DFT results

## La-doped wurtzite AlN with La on 16.7% of cation sites, (0001) film, biaxial strain ε = -2%, one quasi-random cation arrangement in an Al40La8N48 cell
r²SCAN results
remark: not checked against measurements
longitudinal sound speed along c at open circuit: 8.94 km/s

## the reaction H2* → 2 H* on Mo(110) precovered with 10.7 F per nm², 1.12 nm² cell
harmonic transition-state theory on optB88-vdW//rev-vdW-DF2 results
remark: the same calculation in rev-vdW-DF2 missed its lab check on clean surfaces' barriers; the layer has a lower arrangement that the search missed
log10 of the backward rate constant in s⁻¹ (300 °C, per site at unit coverages): 3.9
log10 of the reaction probability per collision from the gas (300 °C, if the layer doesn't block it): -2.5

## Si–N bond rupture in the Si(OSiH3)3-NHSiH3 cluster model of silicon oxynitride on reaction with H2O in aqueous medium, pure water, 3 explicit water molecules added, via the associative pathway
r2SCAN-D4/SMD//B3LYP-D4 results
remark: this method missed its lab check; ωB97M-V's Si-N barriers are far below those from measured etch rates
Gibbs energy barrier at 25 °C (largest rise from the reactants or any minimum reached first): 70.0 kJ/mol
log10 of the Eyring rate per bond in s⁻¹ (25 °C, in pure water): 0.5

## gas-phase reaction Ru(C2H5)Cp(CO) + SiH3OH → RuH(OSiH3)(C2H5)Cp(CO), second reactant: a molecular model of a lone silanol, in its smallest model; surface modeled: silica
r2SCAN-D4//ωB97X-D3(BJ) results
remark: not checked against measurements
activation enthalpy at 298 K (from separated reactants, singlet path): 55.6 kJ/mol

## C substituting for one Mo atom at a depth of 0.6 Å in Si-terminated Mo3Si(110), C moves off-site on relaxation
r2SCAN+rVV10 on rescaled rev-vdW-DF2 geometries results
remark: the same calculation in rev-vdW-DF2 missed its lab check on pure metals
substitution energy (C taken from gaseous CH4 minus 2 H2, Mo returned to solid Mo): 4.40 eV
segregation energy (from the like site 4.1 Å deep, negative if this site is favored): -0.13 eV

## the gas-phase reaction Zn(NHMe)2 → ZnH(NHMe) + HN=CH2
r2SCAN-D4//PBE0-D3(BJ) results
remark: not checked against measurements
reaction enthalpy at 298 K: 114.0 kJ/mol

## amorphous HfO2 surface with an OH density of 6.7 nm⁻², reaction [C6H6N]* + Hf(MeCp)2Me2 → Me* + [C6H6N]Hf(MeCp)2Me (Hf(MeCp)2Me2 = dimethylbis(methylcyclopentadienyl)hafnium) at a full inhibitor layer of aniline (bound by aniline + OH* → C6H6N* + H2O; 4.2 per nm²), less one molecule per cell,, 1.19 nm² slab cell, gas phase at 10 Pa
transition-state theory on r2SCAN+rVV10 results
remark: not checked against measurements; from a constrained structure, not a true saddle; one patch of a glass that a learned potential made; with estimated vibrations
Arrhenius activation energy of the reaction from the adsorbed state (250 °C): 1.83 eV
log10 of the prefactor of the reaction from the adsorbed state in s⁻¹ (250 °C): 11.3
log10 of the rate constant of the reaction from the adsorbed state in s⁻¹ (250 °C): -6.3
log10 of the reverse rate constant in s⁻¹ (250 °C): -2.1
log10 of the reaction probability per collision (250 °C): -17.7

## buckled-dimer Si0.5Ge0.5(100)p(2×2) surface without adsorbates, surface Si atom (bonded to 2 Si and Ge, and to O of the adsorbate; 0.7 Å below the adsorbate-free surface's top heavy atom) beside intact adsorbed MeOH, adsorbate coverage of 0.82 per nm²
r2SCAN+rVV10 results
remark: one random arrangement of the alloy
bond length Si-Si: 2.36 Å
bond length Si-Ge: 2.49 Å
bond length Si-O (to the adsorbate): 1.91 Å

## the gas-phase dissociation TeHI → TeH + I
PBE0-D3(BJ)//ωB97X-D3(BJ) results
remark: not checked against measurements
bond dissociation energy at 0 K: 1.65 eV

## copper (Fm-3m, #225), substitutional Mg-Cl pair (both on Cu sites), supercell of 108 sites, pair distance 4.42 Å, ideal sites 4.37 Å apart, 2 shared host neighbours
RPBE on rescaled r2SCAN geometries results
remark: the same calculation in r2SCAN missed its lab check on indium's pairs in Cu and Ag
binding energy (positive if they attract): 0.013 eV

## Pca2₁ ZrO2 with 3.12% Ca on cation sites, compensated by vacancies on 1.56% of O sites, Zr31CaO63 SQS supercell, one configuration, matched to the polar phase's (111) plane at 0% biaxial strain, own lowest-energy orientation
r²SCAN results
remark: not checked against measurements
shortest edge of the pseudocubic cell: 5.078 Å
middle edge of the pseudocubic cell: 5.116 Å
longest edge of the pseudocubic cell: 5.288 Å

## polar orthorhombic (Pca21) Hf0.5Zr0.5O2 with La on 3.12% of the cation sites and Ta on 3.12% of the cation sites, stress-free, one quasi-random Hf15Zr15LaTaO64 cell
HSE06 results
remark: not checked against measurements
calculated band gap (counting any defect levels): 5.37 eV

## zinc-blende GaAs (F-43m), B on Ga's site next to interstitial H, in its lowest form at each charge
r²SCAN results
lowest principal value of the elastic dipole (positive if it expands the crystal) (charge 0): -6.9 eV
middle principal value of the elastic dipole (positive if it expands the crystal) (charge 0): -6.9 eV
highest principal value of the elastic dipole (positive if it expands the crystal) (charge 0): 4.8 eV

## reaction Co(iPr-dad)2(g) + Al(CH3)3(g) → CoAl(s) + 5 CH3CCH(g) + 4 HCN(g) + 17/2 H2(g), iPr-dad: 1,4-diisopropyl-1,4-diazabutadiene
ωB97M-V with measured sublimation enthalpies and rev-vdW-DF2's formation energy of the solid results
remark: this method missed its lab check
reaction enthalpy at 298 K: 15.31 eV

## α-quartz silicon(IV) oxide, phosphorus substituting for silicon, 0 charge state, S = 1/2, symmetry close to C2
PBEsol on HSE06 geometries results
remark: this charge is never the stable one
net spin on all the O atoms: 0.48 electrons
net spin on all the P atoms: 0.50 electrons
net spin on all the Si atoms: 0.02 electrons

## Ir3Si (I4/mcm, #140), geometry optimized at the r²SCAN level
PBEsol results
mean Fermi velocity: 2.39 ×10⁵ m/s

## bare W(110), MoCl5 adsorbed on a full inhibitor layer of 1-hexene (bound by BuCHCH2 → C6H11* + ½ H2; 3.4 per nm²), less one molecule per cell,, 1.48 nm² cell
rev-vdW-DF2//r2SCAN+rVV10 results
remark: not checked against measurements
molecular adsorption energy (negative if bound): -2.39 eV

## the gas-phase reaction ZnF(OH) → Zn(OH) + F
ωB97M-V//PBE0-D3(BJ) results
bond dissociation enthalpy at 298 K: 511.4 kJ/mol
Gibbs energy of reaction at 298 K and 1 bar: 471 kJ/mol
Gibbs energy of reaction at 500 K and 1 bar: 444 kJ/mol
Gibbs energy of reaction at 700 K and 1 bar: 417 kJ/mol

## reaction H2O + Si(OH)3(CH2Cl) → CH3Cl + Si(OH)4 in aqueous solution, 1 M undissociated species in pure water, implicit solvent only
ωB97M-V/C-PCM//B3LYP-D4 results
remark: checked against only a few measurements
Gibbs energy of reaction at 25 °C: -118.2 kJ/mol

## amorphous 2:2:1 indium-gallium-zinc oxide, O atom (bonded to 3 Zn at 1.85 to 1.93 Å), pristine, quenched model 3
HSE06 on r2SCAN geometries results
remark: such values missed their lab check; a learned potential made the glass
quadrupole coupling C_Q of ¹⁷O: -4.82 MHz

## diamond-cubic germanium, single vacancy next to a single vacancy, at the measured lattice, charge -3, spin 1/2, about C1 symmetry, nucleus: Ge with 3 Ge at 2.48 to 2.50 Å, 3.34 Å from the atom with the most spin
r2SCAN on HSE06 geometries results
remark: probably depends on the cell's size; sensitive to the k-mesh
net spin on the atom (in its Voronoi cell): 0.037 electrons

## perovskite SrTiO3 with 3 Ba for Sr in 4 formula units, lowest arrangement found, (110) film clamped to the lattice of SrRuO3, space group Pmm2, pseudocubic axes a ≤ b, single domain at 0 K and fixed strain
PBEsol results
remark: the same calculation in r2SCAN+rVV10 missed its lab check; for one orientation of the dopants; the cell is polar, so this may be a frozen ferroelectric's response; omits the quantum motion that keeps real SrTiO3 non-polar
mean static permittivity: 123
static permittivity normal to the film: 51.3
static permittivity along a: 60.3
static permittivity along b: 60.3
static permittivity along c: 249

## gas-phase reaction ZnH → Zn + H
ωB97M(2)//PBE0-D3(BJ) results
bond dissociation enthalpy at 298 K: 91.7 kJ/mol

## reaction TiCp2* → Ti(Cp)* + (Cp)* on Si-terminated C54-TiSi2(111)
harmonic transition-state theory on optB88-vdW//rev-vdW-DF2 results
remark: the same calculation in rev-vdW-DF2 missed its lab check on barriers; the surface itself rearranges; DFT didn't follow the whole path
log10 of the backward rate constant in s⁻¹ (300 °C, per site at unit coverages): -1.5

## gaseous FeCp(NH2)⁺, quartet, cation of: amido(cyclopentadienyl)iron
ωB97X-D3(BJ) results
remark: a structure keeps a stray imaginary mode
shortest Fe-C distance (center to ligand): 2.119 Å
longest Fe-C distance (center to ligand): 2.215 Å
Fe-N distance: 1.786 Å
Cp-Fe-N angle: 177 degrees

## beta-trisilicon tetranitride (P63/m, #176), phosphorus substituting for silicon next to a hydrogen interstitial defect, charge -1, spin 1/2, about C1 symmetry, nucleus: N with 3 Si at 1.72 to 1.74 Å, 3.0 Å from the atom with the most spin
HSE06 results
remark: this charge is never the stable one
isotropic ¹⁴N hyperfine coupling a: 4.64 MHz
axial ¹⁴N hyperfine coupling b (A∥ = a + 2b): 1.91 MHz
quadrupole coupling eQVzz/h of ¹⁴N: -2.44 MHz
field-gradient asymmetry η: 0.16
net spin on the atom (in its Voronoi cell): 0.044 electrons
net s spin on the atom (in its PAW sphere): 0.002 electrons

## Cl-doped Σ5 (001) twist grain boundary of fcc Rh, 1.38 at/nm² of solute
RPBE results
remark: the same calculation in r2SCAN missed its lab check
segregation energy from its most stable site in bulk Rh (negative if bound) (most stable site): -1.39 eV

## [Sn(C2H4NO2)(OH)3(H2O)] species in an aqueous medium, octahedral, singlet, ligand bound by 1 amine N and 1 carboxyl O; ligand, in any protonation state: glycinate
ωB97M-V/SMD//B3LYP-D4 with 12 explicit outer waters results
total intrinsic atomic orbital charge on the outer waters: -0.06 e

## gas-phase reaction Ca(thd)2 → Ca(thd) + thd, thd: 2,2,6,6-tetramethyl-3,5-heptanedionato
a collision-limit estimate on r2SCAN-D4//PBE0-D3(BJ) results
remark: not checked against measurements
log10 of an upper bound on the high-pressure rate constant in s⁻¹ (200 °C): -34.9
log10 of an upper bound on the high-pressure rate constant in s⁻¹ (300 °C): -25.0
log10 of an upper bound on the high-pressure rate constant in s⁻¹ (400 °C): -18.0

## C segregant at the Σ3 (111)[1-10] STGB in bcc Nb, 1 solute atom per 0.76 nm²
PBEsol results
remark: the same calculation in r2SCAN missed its lab check; a lower structure of the clean boundary exists
segregation energy from an interstitial site in bulk Nb (negative if bound) (most stable site): -0.57 eV

## MoO(NH)(OH)Cl* → MoO(OH)Cl* + NH* on the Mo/N-terminated β-Mo2N(001) surface
rev-vdW-DF2 results
remark: this method missed its lab check
activation barrier from the adsorbed reactant: 1.43 eV

## non-crystalline InGaZnO4 formed by cooling at 3 kelvin per picosecond, In atom (with a share of the trapped electrons; neighbours O at 2.15, 2.21, 2.22, 2.28 and 2.59 Å; nearest metal In at 2.96 Å; 1.9 Å from the defect) at an O vacancy (charge 0; the missing O was bonded to 2 In and 1 Zn; nearest metals In at 1.8 Å, In at 1.9 Å, Zn at 2.0 Å, Ga at 3.0 Å and Zn at 3.4 Å)
r²SCAN results
remark: such values missed their lab check, which had only other elements; a learned potential made the glass
quadrupole coupling C_Q of ¹¹⁵In: 274 MHz
field-gradient asymmetry η: 0.02